molybdenum substituted for titanium at the (131) twin boundary in C54-structured TiSi2, 0.73 nm² of boundary area per solute atom, cell axes in order of increasing length a, b, c by GGA-PBEsol (remark: not checked against measurements) -> segregation energy from a substitutional site in bulk TiSi2 (negative if bound) (most stable site) 0.09 eV
Ni substituting for Si at the coincidence interface of C54 TiSi2(001) with Si-terminated 3C-SiC(111), one solute atom per 0.59 nm², matched at 3:7 surface cells, rotated by 10.7°, SiC strained by 1.6% and 1%, with a the shortest axis and c the longest by GGA-PBEsol (remark: not checked against measurements; an idealized interface, with no sites tried inside the SiC) -> segregation energy from a substitutional site in bulk TiSi2 (negative if bound) (most stable site) -2.34 eV
Ti substituting for Si at the coincidence interface of C54 TiSi2(001) with N-terminated wurtzite AlN(000-1), substituting for Si 2.9 Å from the interface plane, one antisite atom per 0.79 nm², matched at 4:9 surface cells, rotated by 0.1°, AlN strained by 2.5% and 1.9%, with a the shortest axis and c the longest by r²SCAN (remark: not checked against measurements; an idealized interface, with no sites tried inside the AlN) -> segregation energy from a substitutional site in bulk TiSi2 (negative if bound) -2.39 eV